Computed values

LAK on r2SCAN geometries gives an O atom (bonded to 1 In and 3 Zn at 1.90 to 2.11 Å) in a-InZnO (In:Zn = 1:2) (pristine, quenched model 3) (remark: such values missed their lab check; a learned potential made the glass; the sign means little, as η is near 1) a quadrupole coupling C_Q of ¹⁷O of -2.45 MHz.
r2SCAN on r2SCAN+rVV10 geometries predicts that the reaction Sr-O + H2 → Sr-H + H-O of one molecule with one Sr-O bond in non-crystalline SrTiO3 (a single bond of length 2.54 Å selected for low TS energy, target Sr bound to 7 O, departing O bound to 1 Ti plus 3 Sr at 100°, 104° and 146° from the bond) (remark: barely checked against measurements; a learned potential made the glass; other bonds change too; probably about 0.2 eV too low, to judge by coupled cluster on molecules; the search is unsure in glasses with a metal; reducing the cations instead may be far more favourable; includes the molecule's move from another atom, where it may react more easily; the attacked bond doesn't fully break) has an activation barrier (from the molecule's lowest state beside the bond) of 0.25 eV.
r2SCAN+rVV10 gives a parallel-plate capacitor of wurtzite-type Al0.67Sc0.33N(0001) with both Al(111) plates grounded (8 cation planes thick, ordered alloy with zigzag chains of the rarer cation, fcc Al strained to fit the film, abrupt single-domain model, polarized from bottom to top, with one N moved from the film's outermost layer into the electrode at the bottom interface, one per 55 Å², neutral cell, planes counted from the interface that the polarization points away from) (remark: not checked against measurements; an electrode reconstructed) a density of states at the Fermi level in cation plane 1 of 0.047 per eV per cation, a density of states at the Fermi level in cation plane 2 of 0.0041 per eV per cation, a density of states at the Fermi level in cation plane 3 of 0.00058 per eV per cation, a density of states at the Fermi level in cation plane 4 of 0.00010 per eV per cation, a density of states at the Fermi level in cation plane 5 of 0.00015 per eV per cation and a density of states at the Fermi level in cation plane 6 of 0.00058 per eV per cation.
HSE06 ΔSCF on r2SCAN geometries gives the metal atom (of those within 4 Å) whose 1s level changes most at interstitial H (charge +1) in amorphous In-Ga oxide (In:Ga = 3:1) (remark: not checked against measurements; a learned potential made the glass; some sites include a lasting rearrangement of the glass) a scatter (1σ) of the core-level In 3d binding-energy shift (over 25 sites where that is In) of 0.32 eV.
binary-encounter-Bethe (BEB) theory on G0W0 levels//ωB97X-D3(BJ) predicts that gaseous SiF(SH) (name: fluoro(sulfanyl)silicon) (remark: not checked against measurements) has an electron-impact ionization rate coefficient (Maxwellian electrons, kT = 2 eV) of 2.8e-16 m³/s, an electron-impact ionization rate coefficient (Maxwellian electrons, kT = 3 eV) of 2.1e-15 m³/s, an electron-impact ionization rate coefficient (Maxwellian electrons, kT = 5 eV) of 1.3e-14 m³/s and an electron-impact ionization rate coefficient (Maxwellian electrons, kT = 10 eV) of 6.3e-14 m³/s.
HSE06+D3(BJ) predicts that O_i near the a-Al2O3/1L-MoS2 interface (depth 2.1 Å in a-Al2O3 from interface 1, q = +2: 1 Al and 1 O neighbours, q = -2: 2 Al and 1 H neighbours) (remark: one site in one model; a metastable level; the defect moves or rebonds away from this site; this method missed its lab check) has a transition level above valence band of amorphous Al2O3 (-1/-2) of 1.20 eV and a transition level below conduction band of amorphous Al2O3 (-1/-2) of 4.24 eV.
HSE06 hybrid DFT predicts that the Cl_O defect in monoclinic zirconium oxide (at the O site with 3 Zr neighbors (average distance 2.09 Å), spin moment 0 μB in the +3 charge state and 1 μB in the +2 charge state, with the +2 charge state in a metastable structure) (remark: it has rearranged away from the named sites; the same atoms are lower as another defect; one charge is never the lowest (negative U); such values missed their lab check) has a relaxation energy (charge +2, from the geometry of charge +3) of 3.51 eV.
r2SCAN on HSE06 geometries gives a C_i-Ti_Si pair in 4H-carborundum (4H polytype, charge +1, spin 1/2, on the quasi-cubic site of Si, about Cs symmetry, nucleus: Si with 4 C at 1.84 to 1.89 Å, 3.26 Å from the atom with the most spin, mean of 2 alike) (remark: this charge is never the stable one; the isotropic part lacks core polarization) an isotropic ²⁹Si hyperfine coupling a of -8.59 MHz and an axial ²⁹Si hyperfine coupling b (A∥ = a + 2b) of -0.74 MHz.
RPBE//r2SCAN+rVV10 gives the reaction NH2(surface) + HF(g) → F(surface) + NH3(g) on GaN(10-10) whose top Ga and N atoms carry one NH2 and one H respectively, after F has displaced 4.1 NH2 per nm² (0.99 nm² surface cell) (remark: not checked against measurements) a mean reaction energy (from zero up to this coverage) of -0.98 eV and a mean reaction energy (from 2.0 per nm² up to this coverage) of -0.87 eV.
harmonic transition-state theory on rev-vdW-DF2 gives the Co(CH2CHCH)(CO)3–H bond-breaking step Co(CH2CHCH2)(CO)3* → Co(CH2CHCH)(CO)3* + H* on Si-terminated CoSi2(111) with 5.4 CH3 nm⁻² preadsorbed (surface cell area 1.49 nm²) (remark: this method missed its lab check on clean surfaces' barriers; the surface itself rearranges; may be too fast, as any rise to the separated fragments isn't counted) a log10 of the forward rate constant in s⁻¹ (200 °C) of 0.2, a log10 of the forward rate constant in s⁻¹ (300 °C) of 2.4 and a log10 of the forward rate constant in s⁻¹ (400 °C) of 4.0.
PBE0-D3(BJ)//ωB97X-D3(BJ) predicts that the gas-phase reaction Hf(N(CH3)2)3Cp + cyclo[CH2SiH2CH2SiH2] → Hf(CH2SiH2CH2SiH2(cyclo[CHCHCHCHCH]))(N(CH3)2)3 (second reactant: a molecular model of a carbosilane ring of two Si; surface modeled: a low-k organosilicate) (remark: not checked against measurements; another of the model's groups binds in the highest saddle, which may lie too low) has an activation enthalpy at 298 K (from separated reactants, singlet path) of 180.6 kJ/mol.
r2SCAN meta-GGA predicts that the (110) surface of TiRu in No. 221 (slab thickness 17.3 Å, 1×1 surface unit cell, geometry optimized, interplanar distance at the cut 2.17 Å, mixed Ru/Ti termination on both faces, Ru at depth 2.18 Å from the uppermost atom) has an outward displacement from the bulk site of -0.01 Å, a lateral displacement from the bulk site of 0.00 Å, a Bader charge of -1.32 e and a shortest Ru-Ti distance of 2.641 Å.
optB88-vdW//rev-vdW-DF2 gives the reaction CH3OH* → CH3* + OH* on Ir(111) precovered with 1.9 (MeCp) per nm² (surface cell area 1.61 nm²) (remark: not checked against measurements) a reaction energy (each species adsorbed separately) of -0.30 eV.
r2SCAN meta-GGA predicts that the C_i defect in titanium diboride in No. 191 (additional low-energy C_i geometry, neighbors B ×4 and Ti ×2, nearest perfect-crystal Ti site 1.54 Å away) has a Bader charge of C of -1.74 e and a Bader volume of C of 8.9 Å³.
HSE06 on r2SCAN+rVV10 geometries gives O-deficient, K-doped monoclinic ZrO2 (P21/c), 6.25% of cation sites holding K and 4.69% of O sites empty for charge neutrality (stress-free, Zr30K2O61 SQS supercell, one configuration) (remark: not checked against measurements; a more distorted form of the stress-free polar phase is lower) a highest filled level relative to the polar Pca21 phase's (aligned at the anions) of -0.03 eV and a lowest empty level relative to the polar Pca21 phase's (aligned at the anions) of -0.14 eV.
PBEsol on HSE06 geometries predicts that a H_i-Li_Ga pair in monoclinic gallia (charge 0, spin 1/2, on the Ga site with 4 O at a mean 1.84 Å, about C1 symmetry, nucleus: Li with 4 O at 1.79 to 2.01 Å, part of the defect, 1.9 Å from the atom with the most spin) has an isotropic ⁷Li hyperfine coupling a of -2.52 MHz, an axial ⁷Li hyperfine coupling b (A∥ = a + 2b) of 2.07 MHz and a net spin on the atom (in its Voronoi cell) of -0.002 electrons.
LAK on r2SCAN geometries gives a Zn atom (bonded to 4 O; 3.93 Å from the defect) at an O vacancy with one H 2.2 Å away (charge -1; as H on metal; the missing O was bonded to 1 In and 3 Zn; the metals nearest to the vacant site are Zn at 1.5 Å, In at 1.9 Å, Zn at 2.4 Å, Zn at 2.5 Å and Zn at 3.7 Å) in amorphous In-Ga-Zn oxide (In:Ga:Zn = 2:1:2) (remark: such values missed their lab check; a learned potential made the glass; metals trap two of the electrons, and in HSE06 such forms are almost never as stable as charge +1) a quadrupole coupling C_Q of ⁶⁷Zn of 14.6 MHz.
optB88-vdW//rev-vdW-DF2 predicts that an adlayer of atomic Al on Al/Cu-terminated η2-CuAl(001) (axes b < c < a) (surface cell area 1.23 nm²) (remark: not checked against measurements) has a mean formation energy per adsorbate (12.2 per nm², against Al(s)) of -0.04 eV, a mean formation energy per adsorbate (14.6 per nm², against Al(s)) of -0.02 eV and a mean formation energy per adsorbate (17.0 per nm², against Al(s)) of 0.01 eV.
DD-PBE0 on HSE06 geometries predicts that Ga on Mg's site next to Ga on Mg's site in MgO in Fm-3m (charge +1, spin 1/2, about C2v symmetry, nucleus: O with 2 Ga at 2.03 to 2.27 Å and 4 Mg at 2.05 to 2.21 Å, 2.27 Å from the atom with the most spin, mean of 2 alike) (remark: this charge is never the stable one) has an isotropic ¹⁷O hyperfine coupling a of -146 MHz, an axial ¹⁷O hyperfine coupling b (A∥ = a + 2b) of -11.1 MHz, a quadrupole coupling eQVzz/h of ¹⁷O of -2.42 MHz and a net spin on the atom (in its Voronoi cell) of 0.082 electrons.
r2SCAN on r2SCAN+rVV10 geometries gives an N atom (bonded to 2 C and Zr) of intact adsorbed ZrCp(NMe2)3 on dehydrated amorphous SiO2 surface exposing strained silicon atoms and bearing 1.4 free OH groups per square nanometer (θ = 0.69 nm⁻²) (remark: one small patch, and a learned potential made the glass; the surface is metastable, as it has a lower form; partly dissociated, with a bond stretched by over 18%; at best metastable, as a reacted form is lower) a Bader charge of N (ground state) of -1.26 e, a Bader charge of N (with the core hole, counting its charge) of -1.21 e and an adsorbate's gain of Bader electrons with the core hole (which overstates the charge transfer) of 0.15.
harmonic transition-state theory on r2SCAN+rVV10//rev-vdW-DF2 gives CH3CCH3* → CH3CCH2* + H* on the Ni/Si-terminated NiSi(010) surface (lattice parameters b < a < c) (remark: the same calculation in rev-vdW-DF2 missed its lab check on barriers; the barrier may be too low, as DFT didn't follow the whole path) a log10 of the forward rate constant in s⁻¹ (200 °C) of 3.9, a log10 of the forward rate constant in s⁻¹ (300 °C) of 5.4, a log10 of the forward rate constant in s⁻¹ (400 °C) of 6.5 and a log10 of the backward rate constant in s⁻¹ (300 °C, per site at unit coverages) of 3.8.
RPBE predicts that bulk diffusion of Ge in fcc Rh (remark: the same calculation in r2SCAN missed its lab check) has an activation energy including any defect formation of 2.86 eV.
DFT (PBEsol) predicts that PtAl2 in Fm-3m (fluorite-type structure, in shear on (111) along [1-10], other stresses relaxed) (remark: not checked against measurements; in r2SCAN an instability sets in before the peak) has an engineering shear strain at the peak stress of 11.3 %.
r2SCAN meta-GGA predicts that O interstitial close to the Ge(001)/HfO2 interface (1.1 Å into the Ge from interface 1, the upper (001) face of Ge against HfO2, bonded to 2 Ge at charge +2, bonded to 1 Ge + 1 Hf at charge -2, Fermi level at the VBM of Ge, against O2 molecules) (remark: one site in one model; includes a wider rearrangement of the stack; not converged with the cell's size; not checked against measurements) has a formation energy (charge +2) of -3.05 eV, a formation energy (charge +1) of -2.49 eV and a formation energy (charge 0) of -2.79 eV.